Computed values

r2SCAN+rVV10 run on Ru at the coincidence interface of Ir(111) with two sheets of graphene, most stable site, one solute atom per 0.83 nm², matched at 13:16 surface cells, rotated by 13.9°, graphene strained by -0.5% and -0.5% (remark: an idealized interface, with no sites tried inside the graphene) finished: closest Ru-Ir separation at the solute atom = 2.65 Å, Q_Bader(Ru solute) = 0.44 e, Hirshfeld magnetic moment of the Ru solute = 0.00 μB, ruthenium solute atomic volume from Voronoi analysis = 13.7 Å3